TiRhPtIn [I-4m2] was studied in r2SCAN meta-GGA, where its shear modulus of elasticity equals 73.0 GPa, its elastic modulus (E) equals 195 GPa, its Poisson's ratio (μ) equals 0.33, its crystallographic density Dx equals 12.1 g/cm³, its bulk modulus (K) equals 195 GPa and its Ranganathan–Ostoja-Starzewski anisotropy index equals 1.3.
ordered Ba0.5Sr0.5BeCl4 [R-3] was studied in r2SCAN+rVV10, where its hull distance equals 23 meV/atom, its cohesive energy per atom equals 4.20 eV/atom and its crystallographic density Dx equals 3.01 g/cm³.
Within r2SCAN meta-GGA, Mg2Ir5AlB2 [P4/mbm] is found to have an Ir–B nearest-neighbor distance of 2.16 Å, an Ir–Al nearest-neighbor distance of 2.57 Å and a Mg–B nearest-neighbor distance of 2.62 Å.
BaS3O9 [P21] was studied in r2SCAN meta-GGA, where its r2SCAN Eg w/o SOC equals 3.41 eV.
Within r2SCAN meta-GGA, VRh2Al3 [P4/mmm] is found to have an intraband plasma frequency of 3.13 eV, a √⟨v_F²⟩ of 3.23 ×10⁵ m/s, a bulk resistivity × electron mean free path of 18.4 ×10⁻¹⁶ Ω m², a minimum plasma energy ħω_p of 2.48 eV, a largest principal plasma frequency of 3.41 eV and a product of resistivity and electron mean free path along the most favourable axis of 14.7 ×10⁻¹⁶ Ω m².
Within r2SCAN meta-GGA, YZrRhCu [F-43m] is found to have an Y 4d electron count per atom (filled states) of 2.2, an yttrium 4d band centre (filled states only, Fermi level at zero) of -2.57 eV, a Zr 4d electron count per atom (filled states) of 3.0, a zirconium 4d band centre (filled states only, Fermi level at zero) of -2.26 eV, a Rh 4d electron count per atom (filled states) of 8.3 and a rhodium 4d band centre (filled states only, Fermi level at zero) of -2.84 eV.
La4MgMo2O12 [P-1] was studied in HSE06 hybrid DFT, where its theoretical Eg (direct) equals 1.97 eV.
Within r2SCAN meta-GGA, MgNiRuP2 [I-4m2] is found to have an electronic DOS at the Fermi energy of 0.42 per eV per atom.
CuHg(SeO3)2 [P21/c] was studied in r2SCAN with spin–orbit coupling, where its Cu orbital moment for magnetization along [3 0 −4] equals 0.026 μ_B and its μ_orb of Cu (spins ∥ [1 0 0.80]) equals 0.050 μ_B.
Within HSE06 hybrid DFT, K3EuSi3O8(OH)2 [Pnma] is found to have a theoretical bandgap energy of 4.09 eV.
Within r2SCAN meta-GGA, TiPtCu [I4mm] is found to have a C11 of 223 GPa, a C12 of 194 GPa, a C13 of 134 GPa, a C33 of 347 GPa, a C44 of 82.8 GPa and a C66 of 128 GPa.
Within r2SCAN+rVV10, KLiCeSe3 [P21/m] is found to have an E(VB) − E(VB−1) of 0.07 eV.